Calculated properties

| Formula | Space group | Case | Functional | Remark | Result | observed |
|---|---|---|---|---|---|---|
| LiCdSn | P63/mmc | - | PBEsol | - | lattice constant a 4.825 Å; lattice constant c 6.491 Å; density 6.043 g/cm³; mean distance to the nearest neighbour 2.932 Å; shortest distance between two atoms 2.785 Å | - |
| Hf2TiN3 | C2/m | - | PET-OMAD-S (machine-learned potential) | - | formation energy -1.93 eV per atom | - |
| CdSnHg2Te4 | P4/mmm | - | PBEsol | - | theoretical band gap 0.00 eV | - |
| CoCu2 | Fm-3m | - | PBE | - | density of states within about 0.4 eV of the Fermi level 1.275 states/eV per atom; spin polarisation near the Fermi level -69.79 %; largest spin moment on one atom 1.591 μB | - |
| BaSrNb2O6 | P4/mmm | v_O[0] center (4-fold site), 30-atom supercell, referenced to the pure elements | PBE | - | formation energy 6.20 eV | - |
| HfZrSe2Te2 | Pm | nanosheet, 1 monolayer | PBE+D3(BJ) | - | cleavage energy 0.47 J/m² | - |
| (001)-oriented Co surface | Fm-3m | 3.5 Å thick | revPBE | doubtful: it includes the strain energy of another functional's geometry | surface energy 2.68 J/m² | Co (Fm-3m): mean surface energy = 2.282 J/m² (high temperature, near melting point) |
| (110)-oriented zinc-blende GaP surface | - | 15.6 Å thick | PBEsol | - | surface energy 0.87 J/m² | surface energy = 1.9 J/m² (zinc-blende, (110) face) |
| (11-20)-oriented ordered In0.5Al0.5Sb surface | R3m | 9.0 Å thick | r2SCAN | - | electron affinity 3.97 eV | - |
| (11-20)-oriented Sc2CO surface | P-6m2 | 3.8 Å thick | PBE | doubtful: it includes the strain energy of another functional's geometry | surface energy 1.18 J/m² | - |
| Na2Ba6BiSbO12 | R-3 | - | PBE | doubtful: it includes the strain energy of another functional's geometry | formation energy -2.13 eV per atom | - |
| Cd3MgZn2S4Se2 | P3m1 | - | PBE | - | lattice constant a 4.115 Å; lattice constant c 20.26 Å | - |
| (001)-oriented cubic Na3SbSe4 surface | - | 14.8 Å thick | PBEsol | - | mean distance to the nearest neighbour 2.692 Å; distance between the film's outermost nuclei 14.03 Å; shortest distance between two atoms 2.483 Å | - |
| AuSn2 | Pbca | (100) surface, 7.1 Å film | LDA | doubtful: it includes the strain energy of another functional's geometry | surface energy 0.83 J/m² | - |
| ordered Sn0.5Si0.5O2 | P21 | v_Si[0] center, 24 atoms/cell | HSE06@PBE | - | theoretical widest gap near the Fermi level 2.237 eV; theoretical gap between filled and empty levels 2.237 eV | - |
| TiNbRu2 | P4/mmm | (110) surface, 6.5 Å film | r2SCAN | doubtful: it includes the strain energy of another functional's geometry | surface energy 2.41 J/m² | - |